DFT results

crystal; case; theory; remark; result
free pair of neutral carbon and tungsten atoms; lowest electronic state found, spin-unrestricted; scalar-relativistic r2SCAN; -; "⟨S²⟩ at 0.2 Å 0.00; ⟨S²⟩ at 0.25 Å 0.00; ⟨S²⟩ at 0.3 Å 0.00; ⟨S²⟩ at 0.35 Å 0.00; ⟨S²⟩ at 0.4 Å 0.00; ⟨S²⟩ at 0.45 Å 0.00"
rebonded SB steps on clean Si(001)-(2×1); reaction Ge2H6(g) → Ge2H5* + H* (dissociative adsorption) at two neighbouring rebonded atoms at a step's foot (bare Si and bare Si), 4.73 nm² cell; r2SCAN+rVV10; "a structure isn't fully relaxed; the steps were kept buckled, though a level form with spins is lower in some methods"; ΔZPE of reaction (separated reactants → product) 0.06 eV